We ran PBEsol on HSE06 geometries on a missing O atom complexed with Zr substituting for La in A-type lanthana (charge +2, spin 1/2, on the O site with 4 La at a mean 2.39 Å, about C3v symmetry, nucleus: La with 6 O at 2.36 to 2.65 Å, with the most spin, mean of 3 alike) (remark: hardly checked against measurements for such a metal; the orbital term is left out, and may be large; the isotropic part lacks core polarization) and found that its ¹³⁹La isotropic hyperfine coupling constant is 218 MHz and its lanthanum-139 axial hyperfine parameter b (with A∥ = a + 2b) is 23.0 MHz.